1. β-Si3N4(0001) slab terminated by 6.0 NH2 and 6.0 NH per square nanometer of surface, Br atom (bonded to Br) of intact adsorbed Br2, surface coverage 0.67 nm⁻²: PBEsol ΔSCF on r2SCAN+rVV10 geometries (remark: its lab check passed, but had no case like this; less sure, as electrons probably drifted into a level that the hole pulls down) Br 3d5/2 binding energy (referenced to the vacuum level of the adsorbate-free surface, calibrated to one measured line) 72.73 eV
2. dried amorphous SiO2, with strained, exposed Si and 1.4 free OH per nm², Br atom (bonded to Si of the surface; accepting an H bond from O) of reacted HfBr4 (split into Br3Hf (on O and Si) and Br (on Si)), coverage 0.69 per nm²: PBEsol ΔSCF on r2SCAN+rVV10 geometries (remark: its lab check passed, but had no case like this; one small patch, and a learned potential made the glass; the surface is metastable, as it has a lower form; other products may be lower) Br 3d5/2 binding energy (referenced to the vacuum level of the adsorbate-free surface, calibrated to one measured line) 75.88 eV
3. bare α-Al2O3(0001), Br atom (bonded to Al of the surface) of reacted HBr (split into Br (on Al) and H (on O)), coverage 0.73 per nm²: PBEsol ΔSCF on r2SCAN+rVV10 geometries (remark: its lab check passed, but had no case like this; other products may be lower) Br 3d5/2 binding energy (referenced to the vacuum level of the adsorbate-free surface, calibrated to one measured line) 73.98 eV
4. bare Cu(111), Br atom (bonded to 3 Cu of the surface; one of 2 alike) of reacted SnBr4 (split into Br2Sn (on Cu) and 2 × Br (on Cu)), coverage 1.14 per nm²: PBEsol ΔSCF on r2SCAN+rVV10 geometries (remark: its lab check passed, but had no case like this; other products may be lower) Br 3d5/2 core-level binding energy (CLBE, Fermi-level reference, aligned to one measured peak) 68.78 eV
5. bare (110)-oriented molybdenum surface, Br atom (bonded to Hf, and to Mo of the surface; one of 2 alike) of intact adsorbed HfBr4, surface coverage 0.89 nm⁻²: r2SCAN ΔSCF on r2SCAN+rVV10 geometries (remark: its lab check passed, but had no case like this; partly dissociated, with a bond stretched by over 18%) Br 3d5/2 core-level binding energy (CLBE, Fermi-level reference, aligned to one measured peak) 69.53 eV
6. bare (111)-oriented iridium surface, Br atom (in Br2Si; bonded to Si, and to Ir of the surface) of reacted SiBr4 (split into Br2Si (on Ir) and 2 × Br (on Ir)), surface coverage 0.98 nm⁻²: RPBE ΔSCF on r2SCAN+rVV10 geometries (remark: its lab check passed, but had no case like this; other products may be lower) Br 3d5/2 core-level binding energy (CLBE, Fermi-level reference, aligned to one measured peak) 69.04 eV
7. bare Ru(0001), Br atom (bonded to 3 Ru of the surface; one of 3 alike) of reacted SiBr4 (split into BrSi (on Ru) and 3 × Br (on Ru)), coverage 0.99 per nm²: PBEsol ΔSCF on r2SCAN+rVV10 geometries (remark: its lab check passed, but had no case like this; other products may be lower) Br 3d5/2 core-level binding energy (CLBE, Fermi-level reference, aligned to one measured peak) 69.37 eV
8. bare AlN(10-10), Br atom (bonded to H, and to Al of the surface) of intact adsorbed HBr, coverage 1.08 per nm²: r2SCAN ΔSCF on r2SCAN+rVV10 geometries (remark: its lab check passed, but had no case like this; at best metastable, as a reacted form is lower) Br 3d5/2 binding energy (referenced to the vacuum level of the adsorbate-free surface, calibrated to one measured line) 76.83 eV
9. bare Rh(111), Br atom (bonded to H, and to Rh of the surface) of intact adsorbed HBr, coverage 1.01 per nm²: PBEsol ΔSCF on r2SCAN+rVV10 geometries (remark: at best metastable, as a reacted form is lower) Br 3d5/2 core-level binding energy (CLBE, Fermi-level reference, aligned to one measured peak) 70.43 eV
10. clean (110)-oriented RuAl surface, Br atom (in Br3Ti; bonded to Ti, and to Ru of the surface; one of 3 alike) of reacted TiBr4 (split into Br3Ti (on Al and Ru) and Br (on Ru)), surface coverage 1.00 nm⁻²: RPBE ΔSCF on r2SCAN+rVV10 geometries (remark: its lab check passed, but had no case like this; other products may be lower) Br 3d5/2 core-level binding energy (CLBE, Fermi-level reference, aligned to one measured peak) 69.18 eV